In6GaSb7 (space group R3m, No. 160) by GGA-PBEsol -> DOS within ~0.4 eV of E_F 0.071 states/eV per atom, G_Hill 21.37 GPa, modulus of elasticity (Hill average) 55.13 GPa, second-order elastic constant C11 75.63 GPa, second-order elastic constant C12 29.56 GPa, second-order elastic constant C13 25.25 GPa
MgHf3N4 (space group Pm-3m) by HSE -> E_f -1.68 eV/atom
KAlO3 (space group P4mm, No. 99) by r²SCAN -> E_f -1.67 eV/atom
AlGaTe3 (space group Cc, No. 9) by GGA-PBEsol -> lowest zone-centre optic mode frequency (negative when imaginary) 29.89 1/cm